BeGeAs2 (R3m), Bi(Ge), site fraction 1/7 | DFT-r2SCAN | density of states within about 0.4 eV of the Fermi level 0.103 states/eV per atom
Ti2AlN (P63/mmc), O substituting for N, 1 in 8 | DFT-PBE | density of states within about 0.4 eV of the Fermi level 0.446 states/eV per atom